Calculated properties

crystal  case  theory  remark  result
fully H-passivated, Si-terminated 4H-SiC(0001), one H per top Si  recoil ejection of H from the surface, kick along the outward normal to the H atom, which has 1 H-Si bond to the surface and is outermost, 0.98 nm² cell at 0 K  RPBE on r2SCAN geometries  not checked against measurements  energy to remove a neutral H atom to infinity without relaxation 3.75 eV
amorphous HfO₂ surface with 6.7 nm⁻² OH, modified by OH→Br replacement at 3.3 nm⁻²  recoil ejection of Br from the surface, kick along the outward normal to the Br atom, which has 2 Br-Hf bonds to the surface and lies 2.00 Å below the highest atom, 1.19 nm² cell at 0 K  r2SCAN+rVV10 on r2SCAN geometries  not checked against measurements; a learned potential made the glass  energy to remove a neutral Br atom to infinity without relaxation 5.34 eV
H-passivated Si(100)-2×1 (one H on every dimer atom) after H-to-Br exchange at an areal density of 6.8 nm⁻²  recoil ejection of SiBr from the surface, kick along the outward normal to the group SiBr as a whole, which has 3 Si-Si bonds to the surface and whose Si lies 2.10 Å below the highest atom, 1.18 nm² cell at 0 K  RPBE on r2SCAN geometries  the same calculation in r2SCAN missed its lab check on differences between elements' cohesive energies  energy to remove a neutral SiBr fragment to infinity without any relaxation 5.21 eV
GaN(101̄0) with every top-layer Ga capped by one F and every top-layer N capped by one H  recoil ejection of NH from the surface, kick along the outward normal to the group NH as a whole, which has 3 N-Ga bonds to the surface and whose N lies 1.60 Å below the highest atom, 0.99 nm² cell at 0 K  r2SCAN+rVV10 on r2SCAN geometries  not checked against measurements  energy to remove a neutral NH fragment to infinity without any relaxation 6.84 eV
Ge(100)-(2×1), with one Cl on each dimer atom  recoil ejection of GeCl from the surface, kick 50° from the outward normal at a random open azimuth to the group GeCl as a whole, which has 3 Ge-Ge bonds to the surface and whose Ge lies 2.03 Å below the highest atom, 1.28 nm² cell at 0 K  RPBE on r2SCAN geometries  the same calculation in r2SCAN missed its lab check on differences between elements' cohesive energies  energy to remove a neutral GeCl fragment to infinity without any relaxation 3.73 eV
H/W(110) at a coverage of 7.1 atoms/nm²  recoil ejection of W from the surface, kick along the outward normal to the W atom, which has 10 W-W and 3 W-H bonds to the surface and lies 1.07 Å below the highest atom, 0.85 nm² cell at 0 K  RPBE on r2SCAN geometries  the same calculation in r2SCAN missed its lab check on differences between elements' cohesive energies; the free atom's calculated spin isn't the real one's  energy to remove a neutral W atom to infinity without relaxation 9.51 eV
initially bare Al(100), then modified (added F: 3.1 per nm²)  recoil ejection of F from the surface, kick along the outward normal to the F atom, which has 1 F-Al bond to the surface and is outermost, 1.27 nm² cell at 0 K  r2SCAN+rVV10 on r2SCAN geometries  the same calculation in r2SCAN missed its lab check on differences between elements' cohesive energies  energy to remove a neutral F atom to infinity without relaxation 7.03 eV
initially bare Cu(111), then modified (added H: 13.7 per nm²)  recoil ejection of CuH from the surface, kick along the outward normal to the group CuH as a whole with ligands that it shared with its neighbours, which has 9 Cu-Cu, 2 Cu-H and 2 H-Cu bonds to the surface and whose Cu lies 0.79 Å below the highest atom, 0.66 nm² cell at 0 K  RPBE on r2SCAN geometries  the same calculation in r2SCAN missed its lab check on differences between elements' cohesive energies  energy to remove a neutral CuH fragment to infinity without any relaxation 3.78 eV